Simulation summary

Formula  Symmetry  Method  Result
MgMnAu$_{4}$Al$_{2}$  R$\bar{3}$m  DFT (r2SCAN)  mean net atomic charge of Mg from Bader analysis 1.64 e; mean net atomic charge of Mn from Bader analysis 0.97 e; mean net atomic charge of Au from Bader analysis -1.49 e; mean net atomic charge of Al from Bader analysis 1.68 e
Ni$_{2}$AsTe  P$\bar{6}$m2  DFT (r2SCAN)  mean net atomic charge of Ni from Bader analysis 0.11 e; mean net atomic charge of As from Bader analysis -0.17 e; mean net atomic charge of Te from Bader analysis -0.04 e
Hf$_{2}$ZrNi$_{4}$Bi$_{2}$Sb$_{2}$  I$\bar{4}$2m  DFT (r2SCAN)  mean net atomic charge of Hf from Bader analysis 1.58 e; mean net atomic charge of Zr from Bader analysis 1.56 e; mean net atomic charge of Ni from Bader analysis -0.75 e; mean net atomic charge of Bi from Bader analysis -0.35 e; mean net atomic charge of Sb from Bader analysis -0.51 e
Fe$_{2}$ScO$_{2}$(BO$_{3}$)  Pbam  r²SCAN+U  mean net atomic charge of Fe from Bader analysis 1.47 e; mean net atomic charge of Sc from Bader analysis 2.10 e; mean net atomic charge of B from Bader analysis 2.41 e; mean net atomic charge of O from Bader analysis -1.49 e